When a Zn atom (bonded to 4 O; 3.88 Å from the defect) at interstitial H (charge +1; as a hydroxyl; nearest metals Ga at 2.5 Å, Zn at 2.6 Å, Zn at 2.9 Å, Zn at 2.9 Å and Zn at 3.0 Å) in amorphous Ga-Zn-O with Ga:Zn = 1:5 is calculated with LAK on r²SCAN geometries (remark: such values missed their lab check; a learned potential made the glass), the ⁶⁷Zn C_Q is -19.2 MHz. We ran r²SCAN with semicore states on a Zn atom (bonded to 3 O at 1.86 to 1.90 Å) in amorphous Ga-Zn-O with Ga:Zn = 2:1 (no defects, quench #8) (remark: such values missed their lab check; a learned potential made the glass) and found that its ⁶⁷Zn C_Q is 59.5 MHz. When a Zn atom (bonded to 4 O; 3.57 Å from the defect) at an O vacancy holding one H (charge +1; as H on metal; the missing O was bonded to 2 In and 2 Zn; nearest metals Zn at 1.9 Å, In at 2.1 Å, In at 2.2 Å, Zn at 2.3 Å and Zn at 3.0 Å) in amorphous In-Zn-O with In:Zn = 1:1 is calculated with HSE06 on r²SCAN geometries (remark: such values missed their lab check; a learned potential made the glass), the ⁶⁷Zn C_Q is 21.4 MHz. When a Zn atom (bonded to 4 O at 1.92 to 2.09 Å) in amorphous Ga-Zn oxide (Ga:Zn = 1:2) (defect-free, quenched sample 6) is calculated with LAK on r²SCAN geometries (remark: such values missed their lab check; a learned potential made the glass), the ⁶⁷Zn C_Q is 35.6 MHz.